Calculated properties

Within r²SCAN, a Zn atom (bonded to 4 O; 3.95 Å from the defect) at interstitial H (charge -1; as a hydroxyl; nearest metals Zn at 2.2 Å, Zn at 2.4 Å, In at 2.8 Å, Ga at 2.9 Å and Zn at 3.1 Å) in amorphous InGaZnO4 (a-InGaZnO4) (remark: such values missed their lab check; a learned potential made the glass; metals trap two of the electrons, and in HSE06 such forms are almost never as stable as charge +1; includes a lasting rearrangement of the glass) is found to have a quadrupole coupling C_Q of ⁶⁷Zn of 30.9 MHz and a field-gradient asymmetry η of 0.52.